Calculated properties

1. orthorhombic Ga2Co3InO9 (Cmcm, orthorhombic): PBE+U net moment 0.00 μB per atom
2. rhombohedral PbSi4Ge5 (R3m, rhombohedral): PBEsol energy of formation 0.13 eV per atom
3. cubic ordered CdS0.75Se0.25 (P-43m, cubic): HSE06@PBE calculated band gap 1.69 eV
4. L10 NiPt (P4/mmm): r²SCAN density of states within about 0.2 eV of the Fermi level 0.960 states/eV per atom, mean Fermi velocity 4.352 10⁵ m/s, spin polarisation near the Fermi level -61.03 %
5. FePtPd2 (Fm-3m): EAM (force field) (remark: without LO-TO splitting) top optical phonon 220 cm⁻¹
6. tetragonal AlInCuCr (P4mm, tetragonal): LDA (remark: not the ground state; doubtful: it includes the strain energy of another functional's geometry) energy of formation 0.15 eV per atom
7. GeSe2 (germanium diselenide), free-standing 2D crystal, biaxial in-plane strain ε = +3.2%: CHGNet 0.3.0 (machine-learned potential) energy relative to the unstrained cell 4.748 meV/atom, mean in-plane stress, positive in tension 0.471 N/m
8. RbCuGaN2 (P-4m2): PBE volume 17.9 Å³ per atom